When KNa2BN2 [I4/mmm, No. 139] is calculated with DFT (r2SCAN), the E_b (hydrogenic donor) is 129.8 meV, the effective donor Bohr radius a_D is 7.0 Å and the static relative permittivity ε_r screening a point charge is 8.6.

We ran DFT (r2SCAN) on ScZr2In [P4/mmm, No. 123] and found that its shear modulus G is 41 GPa and its Young's modulus of elasticity is 106 GPa.